crystal, space group, system, theory, remark, result
BaAg2InSe4, I-42m, "neutral Ba vacancy, 32-atom cell", r2SCAN, "doubtful: the average over energy may be far from the value at the Fermi level itself, and can even change the other way", electronic DOS in a window of about ±0.4 eV centered on the Fermi energy 0.353 states/eV per atom
Pt2AgGa2, P4/mbm, "neutral Pt-on-Ag antisite, 30-atom cell", mBEEF, -, electronic DOS in a window of about ±0.4 eV centered on the Fermi energy 0.222 states/eV per atom
cubic GaNiRhMn, F-43m, "neutral Ga_Ni, 32-atom cell", PBEsol, -, electronic DOS in a window of about ±0.4 eV centered on the Fermi energy 0.590 states/eV per atom; spin polarization around the Fermi energy -12.52 %; total magnetic moment per cell 34.36 Bohr magnetons; largest on-site spin moment 3.465 Bohr magnetons
Fe4Pt5Pd, P4/mmm, "Ni substituting for Fe (site 2 of 2), 25% Ni", PBEsol, -, electronic DOS in a window of about ±0.4 eV centered on the Fermi energy 1.078 states/eV per atom; spin polarization around the Fermi energy -16.76 %; total magnetic moment per cell 11.08 Bohr magnetons; largest on-site spin moment 2.888 Bohr magnetons
monoclinic Nb2Ta6CN3, P2/m, "Sb_Nb, 1 in 4", PBEsol, -, electronic DOS in a window of about ±0.4 eV centered on the Fermi energy 0.453 states/eV per atom
hexagonal InTa4C2P, P-6m2, -, WC, -, electronic DOS in a window of about ±0.4 eV centered on the Fermi energy 0.371 states/eV per atom
trigonal Ti2NbSiC4, P3m1, "N_C (next to 3 Si and 1 Ti), 1 in 16", HSE06, -, electronic DOS in a window of about ±0.4 eV centered on the Fermi energy 0.316 states/eV per atom
trigonal Sn5Ge2Si5, P3m1, "P_Si (site 5 of 5), 1 in 15", SCAN+rVV10, -, electronic DOS in a window of about ±0.4 eV centered on the Fermi energy 0.126 states/eV per atom